DFT results

* amorphous Al2O3 with 7.2 OH per nm², reaction C4H7O2* + H* → nPrCOOH at a full inhibitor layer of butanoic acid (bound by nPrCOOH + OH* → C4H7O2* + H2O; 4.5 per nm²), 1.11 nm² cell: transition-state theory on optB88-vdW//r2SCAN+rVV10 (remark: r2SCAN+rVV10 missed its lab check on layers' densities and losses; one patch of a glass that a learned potential made; the slab has a lower form) Arrhenius activation energy of the forward reaction (250 °C) 1.21 eV, log10 of the rate constant of the forward reaction in s⁻¹ (250 °C) 1.6, log10 of the reverse rate constant in s⁻¹ (250 °C) 10.6